{"formula": "CuCdHgAlS4", "sg": "I-4", "xc": "r²SCAN", "E_f [eV atom⁻¹]": -0.74}
{"formula": "hexagonal Ti3Ir2Zn3", "sg": "P-62m", "case": "(10-10) surface, film 18.1 angstroms in thickness", "xc": "rev-vdW-DF2", "remark": "doubtful: it includes the strain energy of another functional's geometry", "surface energy [J/m2]": 2.43}
{"formula": "monoclinic ordered In0.5Al0.5Se", "sg": "C2/c", "case": "(001) surface, film 7.4 angstroms in thickness", "xc": "r²SCAN", "surface energy [J/m2]": 0.48}
{"formula": "monoclinic ordered MgGeP0.5As1.5", "sg": "C2", "xc": "PBEsol", "electron effective mass [mₑ]": 0.09}
{"formula": "Ta2CuPtPd12", "sg": "I4/mmm", "xc": "PBEsol", "E_f [eV atom⁻¹]": -0.34}
{"formula": "monoclinic ordered Ba0.75Sr0.25PdTe", "sg": "C2", "xc": "MACE-MPA-0 (machine-learned potential)", "aggregate shear-wave velocity V_S [km/s]": 1.756, "elastic Debye temperature θ_D [K]": 188.1}
{"formula": "trigonal GeSiC", "sg": "P-3m1", "case": "Si_C^0, cell size N_atoms = 24", "xc": "PBEsol", "density of states within about 0.4 eV of the Fermi energy [states/eV per atom]": 0.139}
{"formula": "monoclinic IrPtNi2Al4", "sg": "Cm", "case": "Cu_Ni (next to 8 Al, 4 Ir, 1 Ni and 1 Pt), sublattice concentration 1/8", "xc": "r²SCAN", "ΔE_sub [eV]": 0.68}
{"formula": "monoclinic ordered Hf0.8Zr0.2SSe", "sg": "Cm", "xc": "r2SCAN+rVV10", "remark": "doubtful: it includes the strain energy of another functional's geometry", "E_f [eV atom⁻¹]": -1.71}
{"formula": "tetragonal Zr2PdNiCu2Ga2", "sg": "P-4m2", "case": "Al_Ga, sublattice concentration 1/8", "xc": "r2SCAN+rVV10", "ΔE_sub [eV]": -0.24}
{"formula": "tetragonal Ca2TeF2", "sg": "I4/mmm", "xc": "HSE06", "calculated largest gap near E_F [eV]": 2.257, "calculated occupied-unoccupied gap [eV]": 2.257}
{"formula": "tetragonal PdPtGe", "sg": "P4/nmm", "xc": "MS-B86bl", "density of states within about 0.2 eV of the Fermi energy [states/eV per atom]": 0.155}